First-principles data

formula  space group  system  method  remark  result
cubic Y2O3  Ia-3  vacancy of Y, in its lowest form at each charge  DFT-HSE06  not checked against measurements  relaxation volume (charge -3, Fermi level at the valence band top) 14.3 Å³; relaxation volume (charge -3, Fermi level at the conduction band bottom) 0.3 Å³; slope of the formation energy with tensile biaxial strain in the (001) plane (charge -3, Fermi level at the valence band top) -135 meV/%; slope of the formation energy with tensile strain under uniaxial stress along [110] (charge -3, Fermi level at the valence band top, minimum over orientations) -97 meV/%; slope of the formation energy with tensile strain under uniaxial stress along [110] (charge -3, Fermi level at the valence band top, maximum over orientations) -12 meV/%
bare Cu(111)  -  bis(cyclopentadienyl)dihydridomolybdenum adsorbed, 0.88 nm² cell  transition-state theory on rev-vdW-DF2//r²SCAN+rVV10  this method missed its lab check on desorption  Arrhenius activation energy of molecular desorption (250 °C) 1.05 eV; log10 of the rate constant of molecular desorption in s⁻¹ (150 °C) 4.7; log10 of the rate constant of molecular desorption in s⁻¹ (250 °C) 7.1; log10 of the rate constant of molecular desorption in s⁻¹ (350 °C) 8.7; log10 of the rate constant of molecular desorption in s⁻¹ (450 °C) 9.8
α-Al2O3  -  point defect Cu_i, charge +3, spin 1, about S6 symmetry, nucleus: Al with 6 O at 1.80 to 1.98 Å, 2.28 Å from the atom with the most spin, mean of 2 alike  DFT-HSE06  the isotropic part lacks core polarization  isotropic ²⁷Al hyperfine coupling a -5.84 MHz; axial ²⁷Al hyperfine coupling b (A∥ = a + 2b) 0.63 MHz
bixbyite In2O3  Ia-3  Mg on In's site next to a vacancy of O, in its lowest form at each charge  DFT-HSE06  the supercell may bias an open shell's anisotropy; its two charges lie on unlike sites or axes; not checked against measurements  transition level above the valence band top at a hydrostatic volume change of -1.5% (+2/+1) 0.175 eV; transition level above the valence band top at a hydrostatic volume change of +1.5% (+2/+1) 0.199 eV; transition level above the valence band top at -2% biaxial strain in the (001) plane in the most favourable orientation (+2/+1) 0.258 eV; transition level above the valence band top at +2% biaxial strain in the (001) plane in the most favourable orientation (+2/+1) 0.231 eV; transition level above the valence band top at -1% strain under uniaxial stress along [110] in the most favourable orientation (+2/+1) 0.204 eV; transition level above the valence band top at +1% strain under uniaxial stress along [110] in the most favourable orientation (+2/+1) 0.199 eV
an isolated pair of neutral Na atoms  -  lowest electronic state found, relative to the separate atoms  scalar-relativistic MP2  not checked against measurements  interaction energy (0.8 Å apart) 92.71 eV; interaction energy (0.9 Å apart) 56.31 eV; interaction energy (1 Å apart) 34.30 eV; interaction energy (1.1 Å apart) 21.23 eV; interaction energy (1.2 Å apart) 13.43 eV; interaction energy (1.3 Å apart) 8.730 eV
amorphous Ga2O3  -  O atom (bonded to 3 Ga; 2.78 Å from the defect) at an O vacancy holding one H (charge +1; as H on metal; the missing O was bonded to 3 Ga; nearest metals Ga at 1.8 Å, Ga at 2.0 Å, Ga at 2.3 Å, Ga at 3.1 Å and Ga at 3.2 Å)  LAK on r²SCAN geometries  such values missed their lab check; a learned potential made the glass  quadrupole coupling C_Q of ¹⁷O 4.94 MHz
hydroxylated monoclinic ZrO2(-111), with 4.5 bridging OH per nm²  -  tetrakis(dimethylamido)hafnium adsorbed on a full inhibitor layer of aniline (bound by aniline + OH* → C6H6N* + H2O; 2.3 per nm²), less one molecule per cell,, 1.33 nm² cell  r²SCAN+rVV10  not checked against measurements  molecular adsorption energy (negative if bound) -1.16 eV
amorphous InGaZnO4 (cooled at 3 K/ps)  -  O atom (neighbours In at 2.16 Å (which has 6 O), In at 2.18 Å (6 O), In at 2.19 Å (6 O); 3.76 Å from the defect) at an O vacancy (charge 0; the missing O was bonded to 2 Ga and 1 Zn; nearest metals Zn at 1.4 Å, Ga at 1.6 Å, Ga at 2.6 Å, Ga at 3.2 Å and Zn at 3.5 Å)  HSE06 on r²SCAN geometries  such values missed their lab check; a learned potential made the glass; the sign means little, as η is near 1  quadrupole coupling C_Q of ¹⁷O 3.71 MHz; field-gradient asymmetry η 0.89